First-principles data

crystal	symmetry	system	theory	remark	W_sep(with B) − W_sep(pure) per B atom for rigid cleavage [eV]	maximum traction under rigid separation (estimated at the r2SCAN peak-traction opening) [GPa]	estimated change in peak cohesive stress (σ_max − σ_max,pure)/σ_max,pure at the r2SCAN peak-traction opening [%]
molybdenum disilicide (MoSi2)	I4/mmm, No. 139	cleavage along a (001) plane doped with B at Si sites, C11b structure, B sheet of 2.44 nm⁻² or 1 per 4 primitive surface cells, uncharged cell, fracture plane between atomic layers spaced 1.33 Å, Si outermost on each face	r²SCAN+rVV10 on r²SCAN geometries	not checked against measurements	-0.01	36.5	0.4